{"formula": "Li2SrCrN3", "sg": "Pbca", "xc": "r²SCAN", "net magnetization [μ_B/atom]": 0.00}
{"formula": "CaBaB4O8", "sg": "P2, No. 3", "xc": "r²SCAN", "net magnetization [μ_B/atom]": 0.00}
{"formula": "BeCoB", "sg": "Ima2, No. 46", "xc": "r²SCAN", "net magnetization [μ_B/atom]": 0.00}
{"formula": "Ac2SrP2", "sg": "P4/nmm, No. 129", "xc": "r²SCAN", "net magnetization [μ_B/atom]": 0.05}